First-principles data

When the reaction Mg-O-H* + SiMe3(NMe2) → Mg-O-SiMe3* + HNMe2 (next cycle's ligand exchange; following O-H* + MgCp2 → O-Mg(C5H5)* + CpH and then O-Mg(C5H5)* + H2O → O-Mg(OH)* + CpH; the grafted Mg is bonded to two O and one OH of the surface) on α-cristobalite SiO₂(101) with a single-silanol density of 4.9 nm⁻² (1.63 nm² cell) is calculated with HSE06-D3(BJ)//r2SCAN+rVV10 with a ωB97M-V cluster correction (remark: r2SCAN+rVV10 missed its lab check on barriers; a higher saddle may lie on the way; other bonds change too; the reference surface relaxed to a lower form; the saddle covers only part of the step; the starting fragment isn't quite the equation's), the ΔE‡_rev (adsorbed products → TS) is 1.12 eV and the overall activation energy (maximum energy increase from any state to any later state, including desorption) is 0.87 eV.

We ran ωB97M-V//r2SCAN+rVV10 on the reaction Si-H* + SiH3(NiPr2) → Si-SiH3* + HNiPr2 (ligand exchange on a hydrogen-ended surface) on H/Si₀.₅Ge₀.₅(100)-(2×1) with 1 H on every dimer atom (1.22 nm² cell) (remark: not checked against measurements; a higher saddle may lie on the way; one random arrangement of the alloy; the by-product is still bonded) and found that its ΔE‡_rev (adsorbed products) is 0.51 eV.

We ran RPBE//r2SCAN+rVV10 on the ligand transfer F* + CCl4 → Cl* + CFCl3, which hands Cl to a top Zr atom (originally bonded to 6 F) on β-ZrF4(100) (1.54 nm² cell) (remark: r2SCAN+rVV10 missed its lab check on barriers) and found that its barrier for the reverse step, starting from the adsorbed products is 0.06 eV.

When model 2 of the a-HfO₂/a-SiO₂ interface with a nearby oxygen vacancy (1.2 Å into the amorphous SiO2 from interface 1, total charge 0, reaction: Si-Si + H2 → Si-H + H-Si) is calculated with RPBE (remark: one path at one site in one model; an end point may not be fully relaxed; may include a change elsewhere in the stack; the products have a lower arrangement; not checked against measurements), the reverse reaction barrier is 1.76 eV and the reaction energy (negative = exothermic) is 0.86 eV.

We ran r2SCAN+rVV10 on the reaction In(CH3)2* + H* → InCH3* + CH4(g) (elimination from an adsorbed fragment; the group's CH3 leaves with the other site's H) at two bonded surface atoms (Al-H and N-In(CH3)2) on otherwise clean AlN(101̄0) surface (1.23 nm² cell) (remark: not checked against measurements; a higher saddle may lie on the way; other bonds change too; the forward barrier counts from a state in which a bond has already changed; the saddle covers only a later part of the step; the saddle covers only part of the step; the surface rearranged as it relaxed) and found that its ΔE‡_rev (adsorbed products → TS) is 1.73 eV.

We ran HSE06 hybrid DFT on a Si DB backed by three O atoms near the Si₀.₇₅Ge₀.₂₅(001)/SiO₂ interface, Si₀.₇₅Ge₀.₂₅ strained to Si (3.6 Å into the amorphous SiO2 from interface 2, total charge 0, reaction: Si-H + H2S → Si-SH + H2) (remark: one path at one site in one model; the products have a lower arrangement; not checked against measurements) and found that its reverse reaction barrier is 1.95 eV and its reaction energy (negative = exothermic) is -0.17 eV.

When the etch step (*Si)(*SiH)2Si• + SF4(g) → (*Si)(*SiH)2SiF + SF3(g) (the dangling bond taking F from SF4) on hydrogen-terminated silicon (110) with one Si-H bond per top-layer atom (1.25 nm² cell) is calculated with HSE06-D3(BJ)//r2SCAN+rVV10 (remark: this method missed its lab check on barriers; its electronic state is in doubt; semilocal DFT tends to lower or remove radicals' barriers), the ΔE‡_rev (adsorbed products → TS) is 1.99 eV.

We ran HSE06-D3(BJ)//r2SCAN+rVV10 on the reaction BCl2* + H* → BCl* + HCl(g) (elimination from an adsorbed fragment; the group's Cl leaves with the other site's H, and its B atom bonds to that site) at the two atoms of one dimer (Ge-BCl2 and Ge-H) on otherwise H-covered Ge(001)-2×1 (2.56 nm² cell) (remark: not checked against measurements; other bonds change too) and found that its ΔE‡_rev (adsorbed products) is 0.44 eV.

We ran RPBE on a Si DB with three O nearest neighbours near the Si(001)/SiO₂ interface (model #2) (2.6 Å into the amorphous SiO2 from interface 1, total charge 0, reaction: Si• + H2S → Si-SH + H) (remark: one path at one site in one model; the bonds that change differ from those named; the released atom ends up bonded, not free; not checked against measurements) and found that its reverse reaction barrier is 1.19 eV.

When the etch step *OH + *OH → *O + H2O(g) (H2O forming from OH and a neighbouring OH; once the site has reacted with 2 HBr) on clean monoclinic ZrO₂(001) surface (1.07 nm² cell) is calculated with rev-vdW-DF2//r2SCAN+rVV10 (remark: not checked against measurements; a higher saddle may lie on the way; the initial surface may have a lower form; the product is barely a minimum; the saddle covers only a later part of the step; the saddle covers only part of the step; the surface is metastable, as it has a lower form), the barrier for the reverse step, starting from the adsorbed products is 0.01 eV.

When the •Si≡C3 defect near the SiO₂/4H-SiC(11̄00) interface (0.2 Å into the 4H-SiC from interface 1, total charge 0, reaction: Si• + HF → Si-F + H) is calculated with r2SCAN+rVV10 (remark: one path at one site in one model; the released atom ends up bonded, not free; a higher saddle may be missing; the products have a lower arrangement; not checked against measurements), the reverse reaction barrier is 0.85 eV.

We ran HSE06 hybrid DFT on an As dangling bond (backed by one As, one Ga and one In) near the interface of Al2O3 on As-terminated In0.5Ga0.5As(001) (1.3 Å into the In0.5Ga0.5As from interface 1, the upper As-terminated (001) face of In0.5Ga0.5As against Al2O3, total charge -1, reaction: As-H → bare As + H in a nearby bond) (remark: one path at one site in one model; the bonds that change differ from those named; an end point may not be fully relaxed; may include a change elsewhere in the stack; more than one step, with one saddle converged; the path dips below its end; not checked against measurements) and found that its reverse reaction barrier is 0.57 eV.